r²SCAN-D4 on a saddle from the learned potential OrbMol-v2 gives the gas-phase oxidative addition Ir(MeCp) + CH4 → IrH(MeCp)(CH3) (remark: not checked against measurements; DFT didn't confirm this saddle; strong spin-orbit coupling is left out) a transition-state electronic energy relative to the separated reactants (triplet path, step 1 of 2) of 10.3 kJ/mol.
ωB97M-V on a saddle from the learned potential OrbMol-v2 predicts that the gas-phase oxidative addition Ru(cymene) + H2 → RuH2(cymene) (cymene: p-cymene) (remark: not checked against measurements; DFT didn't confirm this saddle) has a transition-state electronic energy relative to the separated reactants (triplet path, step 1 of 2) of -11.2 kJ/mol.
ωB97M-V on a saddle from the learned potential OrbMol-v2 predicts that the oxidative addition reaction IrCl(CO)2 + Si2H6 → Ir(SiH3)2Cl(CO)2 in the gas phase (remark: not checked against measurements; DFT didn't confirm this saddle) has an electronic energy change from the separated reactants to the transition structure on the singlet potential energy surface of -84.0 kJ mol⁻¹.
r²SCAN-D4 on a saddle from the learned potential OrbMol-v2 predicts that the gas-phase oxidative addition CoCp(CO) + N2H4 → Co(NH2)2Cp(CO) (remark: not checked against measurements; DFT didn't confirm this saddle) has an electronic energy change from the separated reactants to the transition structure on the singlet potential energy surface of 75.2 kJ mol⁻¹.
PW6B95-D3(BJ) on a saddle from the learned potential OrbMol-v2 predicts that the gas-phase ligand exchange Rh(acac)(cod) + Al(CH3)3 → Rh(CH3)(cod) + Al(acac)(CH3)2 (acac: acetylacetonate, cod: 1,5-cyclooctadiene) (remark: not checked against measurements; DFT didn't confirm this saddle) has an electronic energy of the transition structure in step 1 of the 2-step singlet mechanism referenced to the isolated reactants of -69.5 kJ mol⁻¹.
PW6B95-D3(BJ) on a saddle from the learned potential OrbMol-v2 gives the ligand-exchange pathway from MoI4 + Al(CH3)3 to Mo(CH3)I3 + Al(CH3)2I in the gas phase (remark: not checked against measurements; DFT didn't confirm this saddle) a transition-state electronic energy relative to the separated reactants (triplet path) of -37.9 kJ/mol.
r²SCAN-D4 on a saddle from the learned potential OrbMol-v2 gives the gas-phase oxygen transfer RhCp + N2O → RhOCp + N2 (remark: not checked against measurements; DFT didn't confirm this saddle) an electronic energy change from the separated reactants to the transition structure on the singlet potential energy surface of -63.5 kJ mol⁻¹.
ωB97M-V on a saddle from the learned potential OrbMol-v2 gives the gas-phase ligand exchange WCl6 + BH3 → WHCl5 + BH2Cl (remark: not checked against measurements; DFT didn't confirm this saddle) an electronic energy of the transition structure in step 2 of the 2-step singlet mechanism referenced to the isolated reactants of -41.1 kJ mol⁻¹.
PW6B95-D3(BJ) on a saddle from the learned potential OrbMol-v2 predicts that the ligand-exchange pathway from Ni(CH2CHCH2)2 + Al(CH3)3 to Ni(CH2CHCH2)(CH3) + Al(CH2CHCH2)(CH3)2 in the gas phase (remark: not checked against measurements; DFT didn't confirm this saddle) has an electronic energy of the transition structure in step 1 of the 2-step singlet mechanism referenced to the isolated reactants of -31.4 kJ mol⁻¹.
PBE0-D3(BJ) on a saddle from the learned potential OrbMol-v2 predicts that the gas-phase reaction between YCl3 and SiH3 yielding YCl2 and SiH3Cl by abstraction (remark: not checked against measurements; DFT didn't confirm this saddle) has a saddle-point electronic energy relative to the reactant asymptote on the doublet potential energy surface of -9.5 kJ mol⁻¹.
ωB97M-V on a saddle from the learned potential OrbMol-v2 predicts that the addition reaction MoOCl4 + BH3 → MoH(BH2O)Cl4 in the gas phase (remark: not checked against measurements; DFT didn't confirm this saddle) has an electronic energy of the transition structure in step 2 of the 2-step singlet mechanism referenced to the isolated reactants of -14.1 kJ mol⁻¹.
ωB97M-V on a saddle from the learned potential OrbMol-v2 gives the gas-phase ligand exchange InCp + AlCl3 → InCl + AlCpCl2 (remark: not checked against measurements; DFT didn't confirm this saddle) an electronic energy of the transition structure in step 1 of the 2-step singlet mechanism referenced to the isolated reactants of -78.4 kJ mol⁻¹.
ωB97M-V on a saddle from the learned potential OrbMol-v2 gives the ligand-exchange pathway from MoOF4 + BH3 to MoH(O)F3 + BH2F in the gas phase (remark: not checked against measurements; DFT didn't confirm this saddle) an electronic energy of the transition structure in step 2 of the 2-step singlet mechanism referenced to the isolated reactants of -57.3 kJ mol⁻¹.
r²SCAN-D4 on a saddle from the learned potential OrbMol-v2 predicts that the addition reaction MoOCl4 + SiH4 → MoH(SiH3O)Cl4 in the gas phase (remark: not checked against measurements; DFT didn't confirm this saddle) has an electronic energy change from the separated reactants to the transition structure on the singlet potential energy surface of 106.7 kJ mol⁻¹.
r²SCAN-D4 on a saddle from the learned potential OrbMol-v2 predicts that Ru(C6H6) + N2O → RuO(C6H6) + N2 (O transfer, gas phase) (remark: not checked against measurements; DFT didn't confirm this saddle) has a transition-state electronic energy relative to the separated reactants (triplet path, step 1 of 2) of -36.3 kJ/mol.
PBE0-D3(BJ) on a saddle from the learned potential OrbMol-v2 predicts that the gas-phase reaction between IrF6 and CH3 yielding IrF5 and CH3F by abstraction (remark: not checked against measurements; DFT didn't confirm this saddle; strong spin-orbit coupling is left out) has a transition-state electronic energy relative to the separated reactants (triplet path) of -36.0 kJ/mol.
ωB97M-V on a saddle from the learned potential OrbMol-v2 predicts that the silyl-transfer reaction TaCl5 + Si2H6 → Ta(SiH3)Cl4 + SiH3Cl in the gas phase (remark: not checked against measurements; DFT didn't confirm this saddle) has an electronic energy change from the separated reactants to the transition structure on the singlet potential energy surface of 126.3 kJ mol⁻¹.
PBE0-D3(BJ) on a saddle from the learned potential OrbMol-v2 predicts that the oxidative addition reaction CuCl + SiH2Cl2 → Cu(SiH2Cl)Cl2 in the gas phase (remark: not checked against measurements; DFT didn't confirm this saddle) has an electronic energy change from the separated reactants to the transition structure on the singlet potential energy surface of -6.0 kJ mol⁻¹.
ωB97M-V on a saddle from the learned potential OrbMol-v2 gives the gas-phase insertion Ru(CH3)Cp(CO)2 + SiH2 → Ru(SiH2CH3)Cp(CO)2 (remark: not checked against measurements; DFT didn't confirm this saddle) an electronic energy change from the separated reactants to the transition structure on the singlet potential energy surface of 45.7 kJ mol⁻¹.
ωB97M-V on a saddle from the learned potential OrbMol-v2 gives the gas-phase abstraction InCl3 + SiCl3 → InCl2 + SiCl4 (remark: not checked against measurements; DFT didn't confirm this saddle) a saddle-point electronic energy relative to the reactant asymptote on the doublet potential energy surface of -21.3 kJ mol⁻¹.
PW6B95-D3(BJ) on a saddle from the learned potential OrbMol-v2 predicts that the vapor-phase reaction of Co(acac)2 with AlH3 to form CoH(acac) and AlH2(acac) (acac: acetylacetonate) (remark: not checked against measurements; DFT didn't confirm this saddle) has a transition-state electronic energy relative to the separated reactants (quartet path, step 1 of 2) of -100.6 kJ/mol.
PBE0-D3(BJ) on a saddle from the learned potential OrbMol-v2 predicts that the ligand-exchange pathway from RhCl(CO)2 + Zn(C2H5)2 to Rh(C2H5)(CO)2 + Zn(C2H5)Cl in the gas phase (remark: not checked against measurements; DFT didn't confirm this saddle) has an electronic energy of the transition structure in step 2 of the 2-step singlet mechanism referenced to the isolated reactants of -160.0 kJ mol⁻¹.
ωB97M-V on a saddle from the learned potential OrbMol-v2 predicts that the gas-phase silylation In(CH3)3 + Si2H6 → In(SiH3)(CH3)2 + SiH3CH3 (remark: not checked against measurements; DFT didn't confirm this saddle) has an electronic energy change from the separated reactants to the transition structure on the singlet potential energy surface of 136.0 kJ mol⁻¹.
r²SCAN-D4 on a saddle from the learned potential OrbMol-v2 gives the oxidative addition reaction Ni(CO)3 + H2O → NiH(OH)(CO)3 in the gas phase (remark: not checked against measurements; DFT didn't confirm this saddle) an electronic energy change from the separated reactants to the transition structure on the singlet potential energy surface of 166.2 kJ mol⁻¹.
ωB97M-V on a saddle from the learned potential OrbMol-v2 gives the oxidative addition reaction NiCl2 + HCl → NiHCl3 in the gas phase (remark: not checked against measurements; DFT didn't confirm this saddle) a transition-state electronic energy relative to the separated reactants (triplet path) of 223.2 kJ/mol.
PBE0-D3(BJ) on a saddle from the learned potential OrbMol-v2 gives the bimolecular gas-phase abstraction step O + SiH3N(CH3)2 → SiH2N(CH3)2 + OH (remark: not checked against measurements; DFT didn't confirm this saddle) a transition-state electronic energy relative to the separated reactants (triplet path) of -28.6 kJ/mol.
r²SCAN-D4 on a saddle from the learned potential OrbMol-v2 gives the homogeneous gas-phase protolytic reaction between TiBr4 and N2H4 producing Ti(NH2NH)Br3 and HBr (remark: not checked against measurements; DFT didn't confirm this saddle) an electronic energy of the transition structure in step 1 of the 2-step singlet mechanism referenced to the isolated reactants of -14.6 kJ mol⁻¹.
r²SCAN-D4 on a saddle from the learned potential OrbMol-v2 predicts that the gas-phase abstraction PtF6 + H → PtF5 + HF (remark: not checked against measurements; DFT didn't confirm this saddle; strong spin-orbit coupling is left out) has a saddle-point electronic energy relative to the reactant asymptote on the doublet potential energy surface of -18.1 kJ mol⁻¹.
PBE0-D3(BJ) on a saddle from the learned potential OrbMol-v2 gives the ligand-exchange pathway from NbI5 + Al(CH3)3 to Nb(CH3)I4 + Al(CH3)2I in the gas phase (remark: not checked against measurements; DFT didn't confirm this saddle) an electronic energy of the transition structure in step 1 of the 2-step singlet mechanism referenced to the isolated reactants of -45.2 kJ mol⁻¹.
PW6B95-D3(BJ) on a saddle from the learned potential OrbMol-v2 gives the gas-phase silylation IrCl(CO)3 + Si2H6 → Ir(SiH3)(CO)3 + SiH3Cl (remark: not checked against measurements; DFT didn't confirm this saddle) an electronic energy change from the separated reactants to the transition structure on the singlet potential energy surface of 44.8 kJ mol⁻¹.
r²SCAN-D4 on a saddle from the learned potential OrbMol-v2 predicts that the bimolecular gas-phase abstraction step Cl + AlH(CH3)2 → Al(CH3)2 + HCl (remark: not checked against measurements; DFT didn't confirm this saddle) has a saddle-point electronic energy relative to the reactant asymptote on the doublet potential energy surface of -116.0 kJ mol⁻¹.
PBE0-D3(BJ) on a saddle from the learned potential OrbMol-v2 gives the gas-phase protolysis Ru(C2H5)Cp(CO)2 + HCl → RuCpCl(CO)2 + C2H6 (remark: not checked against measurements; DFT didn't confirm this saddle) an electronic energy of the transition structure in step 2 of the 2-step singlet mechanism referenced to the isolated reactants of 59.9 kJ mol⁻¹.